First-principles data

Lu2TaN3O (Immm) / HSE06 / cell volume per atom 13.2 Å^3/atom